DFT results

- Zr6CuTe2 (space group P31m), sulfur-on-tellurium substitution, 1 out of 12: r2SCAN+SOC (remark: doubtful: it includes the strain energy of another functional's geometry) substitution energy -0.61 eV
- Zr4BN2 (space group Cmcm), O substituting for N, 1 in 12: DFT (LDA) (remark: doubtful: it includes the strain energy of another functional's geometry) substitution energy -1.51 eV